Simulation summary

Within HSE06, Ge₄IrPd (space group P4/mmm) (at the lattice parameters of IrNiGe₄) is found to have a N(E) within ~0.2 eV of EF of 0.197 states/eV per atom.